{"formula": "orthorhombic Sr₂HfTe₄(010) surface", "sg": "Pbam, orthorhombic", "case": "13.1 Å thick", "xc": "DFT-LDA", "electron affinity [eV]": 3.85}
{"formula": "monoclinic InBNP(010) surface", "sg": "Cm, monoclinic", "case": "4.5 Å thick", "xc": "HSE06 hybrid DFT", "electron affinity [eV]": 4.06}
{"formula": "orthorhombic SrN₆(010) surface", "sg": "Fddd, orthorhombic", "case": "14.4 Å thick", "xc": "r2SCAN meta-GGA", "electron affinity [eV]": 1.97}
{"formula": "ScAlO₃ perovskite(100) surface", "sg": "Pnma, orthorhombic", "case": "10.4 Å thick", "xc": "mBEEF", "electron affinity [eV]": 3.21}
{"formula": "orthorhombic RbBeCl₃(010) surface", "sg": "Cmc2₁, orthorhombic", "case": "13.7 Å thick", "xc": "DFT-LDA", "electron affinity [eV]": 2.17}
{"formula": "rhombohedral MgTe", "sg": "R3̄m, rhombohedral", "case": "ultrathin sheet, 2 layers thick", "xc": "rVV10", "electron affinity [eV]": 3.40}
{"formula": "monoclinic Ca₂CuF₈(100) surface", "sg": "C2/m, monoclinic", "case": "4.4 Å thick", "xc": "GAM", "electron affinity [eV]": 6.02}
{"formula": "CdHg2STe2", "sg": "Imm2", "case": "(100) surface, 8.9 Å film", "xc": "HISS+SOC", "electron affinity [eV]": 4.33}
{"formula": "orthorhombic KAuSe(100) surface", "sg": "Cmcm, orthorhombic", "case": "9.7 Å thick", "xc": "DFT (PBEsol)", "electron affinity [eV]": 2.61}
{"formula": "Na5BrI4", "sg": "I4/mmm", "case": "(001) surface, 15.8 Å film", "xc": "optPBE-vdW", "electron affinity [eV]": 2.49}
{"formula": "monoclinic Li₂PbGeS₃Se(010) surface", "sg": "Cm, monoclinic", "case": "18.4 Å thick", "xc": "HSE03", "electron affinity [eV]": 2.90}
{"formula": "Hf₃TiS₄Se₄", "case": "ultrathin sheet", "xc": "HISS", "electron affinity [eV]": 5.10}
{"formula": "rhombohedral CsRbAuCl(112̄0) surface", "sg": "R3m, rhombohedral", "case": "7.2 Å thick", "xc": "HSE06 hybrid DFT", "electron affinity [eV]": 1.58}
{"formula": "rhombohedral LuSF(112̄0) surface", "sg": "R3̄m, rhombohedral", "case": "3.9 Å thick", "xc": "DFT (PBEsol)", "electron affinity [eV]": 3.57}
{"formula": "rhombohedral InTe", "sg": "R3̄m, rhombohedral", "case": "ultrathin sheet, 1 ML", "xc": "DFT-LDA", "electron affinity [eV]": 4.05}
{"formula": "orthorhombic Cd₄HgSeTe₄(100) surface", "sg": "Imm2, orthorhombic", "case": "9.1 Å thick", "xc": "optB88-vdW", "electron affinity [eV]": 4.21}